Calculations on CdCl6KRb3 (space group R-3c) with a search for hops corrected in HSE06 (with a learned potential, which alone relaxed some or all structures) yield a migration barrier for Cl by vacancies along the easiest path, by HSE06 of 0.316 eV.